First-principles data

compound	symmetry	method	result
rhombohedral TaSe	R-3m	r²SCAN+rVV10	elastic constant (C11) 159 GPa; elastic constant (C12) 87.6 GPa; elastic constant (C13) 20.4 GPa; elastic constant (C33) 59.9 GPa; elastic constant (C44) 17.7 GPa; elastic constant (C14) 8.3 GPa
BaGaSn	P-6m2	r2SCAN	plasma frequency 3.87 eV; rms Fermi velocity 6.43 ×10⁵ m/s; resistivity times mean free path 22.0 ×10⁻¹⁶ Ω m²; lowest plasma frequency 2.35 eV; highest plasma frequency 4.44 eV; resistivity times mean free path along best axis 17.3 ×10⁻¹⁶ Ω m²
Ca2Ir3ZnSi4	P-4m2	r2SCAN	nearest neighbours (Ir–Si) 2.41 Å; nearest neighbours (Zn–Si) 2.47 Å; nearest neighbours (Ca–Si) 3.11 Å
rhombohedral AlIn2Pd4Y	R-3m	r2SCAN	states at the Fermi level per eV per atom of its element (Y 4d) 0.60; states at the Fermi level per eV per atom of its element (Pd 4d) 0.21; states at the Fermi level per eV per atom of its element (In 5s) 0.080; states at the Fermi level per eV per atom of its element (In 5p) 0.43; states at the Fermi level per eV per atom of its element (Al 3p) 0.22
monoclinic Pr5As2O10Cl	C2/m	r2SCAN	electrons per atom (filled shells, Pr 5d) 1.2; band centre from the valence band top (filled shells, Pr 5d) -2.64 eV; electrons per atom (filled shells, As 4s) 1.3; band centre from the valence band top (filled shells, As 4s) -6.86 eV; electrons per atom (filled shells, As 4p) 1.8; band centre from the valence band top (filled shells, As 4p) -3.77 eV
monoclinic ReMoNdO8	P21/c	r²SCAN shifted to the HSE06 gap	refractive index at long wavelengths 1.91; electronic permittivity 3.67; refractive index at 589 nm 1.96; birefringence at long wavelengths 0.020; birefringence at 589 nm 0.021; Abbe number 29
beta-tridymite SiO2	-	r2SCAN	mean Bader charge (Si) 3.38 e; mean Bader charge (O) -1.69 e
orthorhombic Zn2Ag2Mg7	Imm2	r2SCAN	mean Bader charge (Mg) 1.40 e; mean Bader charge (Ag) -2.43 e; mean Bader charge (Zn) -2.46 e
triclinic C19H13BrO3S	P-1	r²SCAN+rVV10	electrons per atom (filled shells, C 2p) 2.8; band centre from the valence band top (filled shells, C 2p) -5.12 eV; electrons per atom (filled shells, H 1s) 0.7; band centre from the valence band top (filled shells, H 1s) -6.02 eV; electrons per atom (filled shells, O 2p) 4.5; band centre from the valence band top (filled shells, O 2p) -4.53 eV
tetragonal Ca2SrF6	I4/mmm	r²SCAN+SOC	r2SCAN gap with the coupling 7.72 eV
tetragonal Ru2ErSi2	I4/mmm	r2SCAN	elastic constant (C11) 291 GPa; elastic constant (C12) 130 GPa; elastic constant (C13) 106 GPa; elastic constant (C33) 250 GPa; elastic constant (C44) 74.5 GPa; elastic constant (C66) 127 GPa
monoclinic Ti2NpTl3Te6	C2/m	r²SCAN+rVV10	mean Bader charge (Tl) 0.48 e; mean Bader charge (Np) 1.61 e; mean Bader charge (Ti) 1.45 e; mean Bader charge (Te) -0.99 e